We ran DFT (r2SCAN) on the antiperovskite Co₃InN(310) surface and found that its work function is 4.28 eV.
We ran DFT (r2SCAN) on β-diniobium nitride and found that its elongation of the equilibrium shape is 1.08, its flatness of the equilibrium shape is 1, its share of the equilibrium shape on its main form of face is 47 %, its mean surface energy of the equilibrium shape is 2.58 J/m², its formation energy of a 5 nm particle is -0.777 eV per atom and its sphericity of the equilibrium shape is 0.95.
We ran DFT (r2SCAN) on NiPt₅ (space group Cmmm) and found that its magnetic moment is 0.36 μB/atom.
When a Be interstitial in Li₂TaNbO₆ (space group R3) is calculated with the study of a defect in HSE06 (with r2SCAN's lattice and size correction), the defect's deepest level by HSE06, from the nearer band edge is 0.69 eV.
We ran DFT (r2SCAN) on hafnia (HfO₂) (space group Pbcn) and found that its computed band gap is 5.29 eV. Measurements on HfO2 (phase not stated) find a band gap of 5.68 eV (approximate value).
When SrBi2Te4 (space group R-3m) is calculated with hybrid DFT (HSE06), the computed least direct gap is 1.26 eV.
We ran the study of doping limits (r2SCAN+rVV10, against HSE06's band edges) on InAsTe₃ (space group P2₁/m) and found that its n-type doping limit below the conduction-band bottom is -0.57 eV, its p-type doping limit above the valence-band top is 0.21 eV and its lower doping limit is -0.57 eV.
When the Ni₅Ge₃(021) surface (space group C2/c) (spin polarisation off) is calculated with DFT (r2SCAN), the surface energy is 1.55 J/m2.
We ran DFT (r2SCAN) on the (310) surface of Er2MgSe4 (space group Fd-3m) and found that its adsorption energy of whole H2 in r2SCAN is -0.23 eV.
We ran r2SCAN+U on MgMnTi₂O₆ (space group R3) and found that its formation energy is -3.04 eV/atom.
We ran DFT (r2SCAN) on the Hf₃BN₂(010) surface (space group Immm) and found that its work function is 3.11 eV.
When zeta-Ti₄N₃ is calculated with DFT (r2SCAN), the density is 5.17 g/cm³, the energy above competing phases is 56 meV/atom, the cohesive energy is 6.44 eV/atom and the states at Fermi level is 0.33 per eV per atom.
When NaCaBN₂ (space group I4̄m2) is calculated with DFT (r2SCAN), the magnetic moment is 0.00 μB/atom.
We ran r2SCAN+U on VP2O7 (space group Fdd2) and found that its magnetic moment is 0.00 μB/atom.
When LaSi2P6 (space group Cmc21) is calculated with hybrid DFT (HSE06), the computed band gap is 1.42 eV.
When Sc3AlC3 (space group Pmma) is calculated with r2SCAN+rVV10, the surface energy of the lowest termination of the easiest face is 1.37 J/m² and the work function of the lowest termination of the easiest face is 3.28 eV.